First-principles data

## Cu adatom on Co(0001)
RPBE results
nearest-neighbor Co distance at the lowest-energy site: 2.44 Å
vertical adatom height in the most favourable adsorption site, referenced to the clean surface's outermost atom: 1.95 Å
Bader charge at the most stable site: 0.00 e
magnitude of the adatom's Hirshfeld magnetic moment (spin only) at the lowest-energy site: 0.09 μ_B
energy of the hcp hollow relative to the fcc hollow: -0.019 eV